Computed values

## Cu₂SiTe₃(11-1) (Cc, No. 9), terminated by 2 Te over CuSi, from the bulk band edges
DFT-HSE06 results
ionization energy: 4.9 eV

## BaBi₂F₈(001) (C2/m, No. 12), terminated by BaF₂ over F, from the bulk band edges
DFT-HSE06 results
ionization energy: 7.0 eV

## Be₃O₄Zn(110) (I-42m, No. 121), terminated by O over 2 Be, from the bulk band edges
DFT-r2SCAN results
ionization energy: 7.4 eV

## Ba₂BrH₃(10-11) (P-3m1, No. 164), terminated by half a plane of H over H and Ba, from the bulk band edges
DFT-HSE06 results
ionization energy: 4.4 eV

## RbInS2 (C2/c), (110) surface, ending in In over 2 S and S, from the bulk band edges
DFT-HSE06 results
ionization energy: 6.0 eV

## C₁₄H₁₆N₂O₈Zn(120) (P-1, No. 2), terminated by HO over H, from the bulk band edges
DFT-HSE06 results
ionization energy: 6.6 eV

## wurtzite-stannite Cu₂MgSe₄Si(010), terminated by 2 Se over 2 Cu, from the bulk band edges
DFT-HSE06 results
ionization energy: 5.7 eV

## AgBa₈Bi₅(110) (I-4, No. 82), terminated by half a plane of Ag over Ba, from the bulk band edges
DFT-HSE06 results
ionization energy: 3.5 eV

## sulvanite Cu₃S₄V(111) (P-43m, No. 215), terminated by V over 3 S, from the bulk band edges
DFT-HSE06 results
ionization energy: 4.5 eV

## Ba₂Nb₂O₇(100) (Cmc2₁, No. 36), terminated by Ba₂Nb₂O₇ over Ba₂Nb₂O₇, from the bulk band edges
DFT-HSE06 results
ionization energy: 6.2 eV

## CdGeAsP (Cc), (001) surface, ending in half a plane of AsP over CdGe, from the bulk band edges
DFT-r2SCAN results
ionization energy: 5.2 eV

## AgAlO2 (P63/mmc), (21-30) surface, ending in AgO2 over 2 Al, from the bulk band edges
DFT-r2SCAN results
ionization energy: 5.4 eV

## BaO₄TlV(100) (Pnma, No. 62), terminated by Tl over 3 O (out of VO₃), V (out of VO₃) and Ba₂O₂, from the bulk band edges
DFT-r2SCAN results
ionization energy: 6.5 eV

## kosmochlor (CrNaO₆Si₂), (110) surface, terminated by O over CrO, from the bulk band edges
r²SCAN+U results
ionization energy: 6.7 eV

## BiCs₂F₆Rb(100) (Fm-3m, No. 225), terminated by F over 2 Cs, from the bulk band edges
DFT-HSE06 results
ionization energy: 6.3 eV

## SiO2 (Fd-3m), (100) surface, ending in half a plane of O over Si, from the bulk band edges
DFT-r2SCAN results
ionization energy: 7.4 eV
lab value: SiO2 (amorphous): ionisation energy 9.4 eV

## GeO₅Sc₂(001) (C2/c, No. 15), terminated by half a plane of O over GeO, Sc, half a plane of O and O, from the bulk band edges
DFT-r2SCAN results
ionization energy: 8.1 eV

## MgO₆PtSr₃(01-12) (R-3c, No. 167), terminated by O over SrMg, from the bulk band edges
DFT-HSE06 results
ionization energy: 5.2 eV

## ordered Hg₀.₅Cd₀.₅S(010) (Pmn2₁, No. 31), terminated by half a plane of HgS over HgS, from the bulk band edges
DFT-HSE06 results
ionization energy: 6.3 eV

## AlCuSTe(11-1) (Cc, No. 9), terminated by Cu over S, from the bulk band edges
DFT-r2SCAN results
ionization energy: 5.1 eV

## BaF₄Zn(010) (Cmc2₁, No. 36), terminated by F over F and Ba, from the bulk band edges
DFT-r2SCAN results
ionization energy: 7.6 eV

## BiGaPd₂Zr₂(001) (I-42d, No. 122), terminated by half a plane of Pd over Zr, from the bulk band edges
DFT-r2SCAN results
ionization energy: 4.3 eV

## RbTe₂Y(10-10) (P6₃/mmc, No. 194), terminated by Rb (out of RbTe₂) over 2 Te (out of RbTe₂) and 2 Y, from the bulk band edges
r²SCAN+rVV10 results
ionization energy: 4.2 eV

## Sr3MgGe2 (Ibam), (121) surface, ending in Sr over Sr, from the bulk band edges
DFT-r2SCAN results
ionization energy: 2.1 eV

## B₃O₉RbZn₄(101) (P2/c, No. 13), terminated by 2 O over Zn and B, from the bulk band edges
DFT-r2SCAN results
ionization energy: 6.7 eV

## C₁₀H₈O₆Zn(010) (C2/c, No. 15), terminated by 2 H over 2 O, from the bulk band edges
r²SCAN+rVV10 results
ionization energy: 6.0 eV

## C₁₀H₁₂FeN₆O₂PdS₄(10-1) (P-1, No. 2), terminated by N (out of CHN) over half a plane of H, half a plane of C, H, C, H (out of CHN), HS and O, from the bulk band edges
r²SCAN+rVV10 results
ionization energy: 4.8 eV

## BCaH₃NiO₁₀P₂(10-1) (C2/c, No. 15), terminated by O (out of 3 O) over PO, H, 2 O (out of 3 O) and O, from the bulk band edges
DFT-HSE06 results
ionization energy: 10.4 eV

## BaBrHO(001) (Pnma, No. 62), terminated by Br over BaH, from the bulk band edges
DFT-HSE06 results
ionization energy: 7.0 eV

## Ge₂S₁₄Y₆Zn(10-10) (P3, No. 143), terminated by S over S and Y, from the bulk band edges
DFT-r2SCAN results
ionization energy: 6.2 eV

## antifluorite Be₂C(331), terminated by Be over C, from the bulk band edges
DFT-r2SCAN results
ionization energy: 4.3 eV

## M-type LuO₄Ta(010) (C2/c, No. 15), terminated by 2 O over Lu, from the bulk band edges
DFT-HSE06 results
ionization energy: 8.8 eV